First-principles data

When cubic Y3Ni6Al2 [Im-3m] is calculated with r2SCAN meta-GGA, the electrons outside the atoms per formula unit is 0.10.

We ran HSE06 hybrid DFT on gamma-Ti3O5 and found that its electron mass in the lightest direction is 1.2 m_e, its electron mass in the heaviest direction is 6.6 m_e, its electron density of states mass is 1.7 m_e, its effective density of conduction states at 300 K is 5.6e+19 per cm³, its hole mass is 1.3 m_e and its hole mass in the lightest direction is 0.77 m_e.